Computed values

| compound | space group | functional | result |
|---|---|---|---|
| trigonal Cs2NaCoH6 | P-3m1, #164 | r²SCAN | V_zz(Cs) 10.7 ×10²¹ V/m²; quadrupole asymmetry parameter for cesium 0.00; magnitude of C_Q(Cs) 0.884 MHz; highest zero-field quadrupole resonance frequency of the Cs nuclei 0.189 MHz; V_zz(Na) -3.73 ×10²¹ V/m²; quadrupole asymmetry parameter for sodium 0.00 |
| tetragonal BaYPt | P4/nmm, #129 | r²SCAN | imaginary dielectric function ε_2 (interband only) at 3 eV 7.0; imaginary dielectric function ε_2 (interband only) at 5 eV 6.9 |
| orthorhombic ScGaSi | Cmcm, #63 | r²SCAN | imaginary dielectric function ε_2 (interband only) at 3 eV 16; imaginary dielectric function ε_2 (interband only) at 5 eV 11 |
| monoclinic C15H21NO3 | P21, #4 | r2SCAN+rVV10 | m_h* (∥ b) 25 m₀ |
| trigonal Hf3Mn8In | P3m1, #156 | r²SCAN | N(E_F) with SOC 0.68 per eV per atom |
| Sr2Ni4GeP3 | P-4m2 | r²SCAN | formation energy from the elements -0.73 eV per atom |
| tetragonal Nb2Au | P4/nmm, #129 | r²SCAN | orbital-resolved DOS at E_F for Nb 4d (eV⁻¹ per Nb atom) 0.89; orbital-resolved DOS at E_F for Au 5d (eV⁻¹ per Au atom) 0.10 |
| monoclinic LiWF5 | C2/c, #15 | r2SCAN+U | electron band mass 28.00 m₀ |
| C16H12CdN2O8 | P2/c | r2SCAN+rVV10 | average QTAIM charge of N -1.33 e; average QTAIM charge of H 0.15 e; average QTAIM charge of Cd 1.37 e; average QTAIM charge of C 0.60 e; average QTAIM charge of O -1.26 e |
| monoclinic CuRhSe2 | P21/m, #11 | r²SCAN | E_hull 106 meV per atom; cohesive energy per atom 3.91 eV per atom; ρ 6.48 g/cc |
| tetragonal NiInIO6 | P42nm, #102 | r²SCAN | average volume per atom 11.5 Å³/atom |
| U3Si2C2 | I4/mmm | r²SCAN | real part ε_1 of the complex permittivity for 633 nm light 3.5; imaginary part of the relative permittivity at 633 nm 23 |